CuPt8 (I4/mmm)
functional: GGA-PBEsol
bulk modulus B: 276 GPa

Pt3Ni5 (I-4m2)
functional: PET-OMat-S (machine-learned potential)
bulk modulus B: 209 GPa

IrTiLiSi (F-43m)
functional: MACE-MPA-0 (machine-learned potential)
bulk modulus B: 206 GPa

WVNb2 (P4/mmm)
functional: r²SCAN
bulk modulus B: 206 GPa

HfLu2SrO6 (R-3), on the lattice of SrLa2HfO6
functional: MACE-MPA-0+D3(BJ) (machine-learned potential)
bulk modulus B: 80 GPa

GaAl6BN8 (P3m1)
functional: PET-OMat-S (machine-learned potential)
bulk modulus B: 196 GPa

BiCo3 (I4/mmm)
functional: GGA-PBEsol
bulk modulus B: 175 GPa

Al5P2As3 (I-4m2)
functional: GGA-PBEsol
bulk modulus B: 78 GPa

PdNiBaP4 (I-4m2)
functional: GGA-PBEsol
bulk modulus B: 107 GPa

Zn2Ni3Pt3 (Pmmm)
functional: SevenNet-0 (machine-learned potential)
bulk modulus B: 198 GPa

GeSi7 (P-4m2)
functional: r²SCAN
bulk modulus B: 94 GPa

RuTiHf2 (P4/mmm)
functional: r²SCAN
bulk modulus B: 144 GPa

Hf2TiO (Cc)
functional: GGA-PBEsol
bulk modulus B: 158 GPa

BaSiN2O8 (C2/m)
functional: SevenNet-0 (machine-learned potential)
bulk modulus B: 79 GPa

Sb2B2PAs3 (Cm)
functional: PET-OMat-S (machine-learned potential)
bulk modulus B: 47 GPa

Co2BaSi (P63/mmc)
functional: r²SCAN
remark: doubtful
bulk modulus B: 80 GPa

CoIr4Zr5 (P4/mmm)
functional: SevenNet-l3i5 (machine-learned potential)
bulk modulus B: 181 GPa

NbWB2 (P1), P1 order with 60% unlike pairs
functional: PET-OMAD-S (machine-learned potential)
bulk modulus B: 273 GPa

HgPb4Se5 (I4/mmm)
functional: PET-MAD-S 1.6 (machine-learned potential)
bulk modulus B: 47 GPa

BeHg3STe3 (R3m)
functional: MACE-MPA-0 (machine-learned potential)
bulk modulus B: 40 GPa

TlCs2Br3 (Immm)
functional: vdW-DF2
bulk modulus B: 17 GPa

Ru2Cu3PtAl6 (P4/mmm)
functional: GGA-PBEsol
bulk modulus B: 167 GPa

Ag2Cu2Rh3 (Amm2)
functional: PET-OMat-S (machine-learned potential)
bulk modulus B: 150 GPa

MgIr2Al2 (Pmmn)
functional: GGA-PBEsol
bulk modulus B: 148 GPa

hexagonal CdTe
functional: PET-OMat-S+D3(BJ) (machine-learned potential)
bulk modulus B: 41 GPa
experiment: CdTe (zincblende, F-43m): bulk modulus 42.4 GPa

GaHf3C2 (P63/mmc)
functional: PET-MAD-S 1.6 (machine-learned potential)
bulk modulus B: 162 GPa

Cd3MgS2Te2 (Pm)
functional: MACE-MPA-0 (machine-learned potential)
bulk modulus B: 41 GPa

Ba2Ir2Al7Cd (P2/m)
functional: MACE-MPA-0 (machine-learned potential)
bulk modulus B: 59 GPa

Sc4CSeS (Imma)
functional: PET-MAD-S 1.6 (machine-learned potential)
bulk modulus B: 82 GPa

RbCuF6 (R-3), on the lattice of CsCuF6
functional: r²SCAN
bulk modulus B: 8 GPa

In2ZnLu6 (P-62m)
functional: PET-OMat-S (machine-learned potential)
bulk modulus B: 55 GPa

AlCr (P4/nmm)
functional: GGA-PBEsol
bulk modulus B: 167 GPa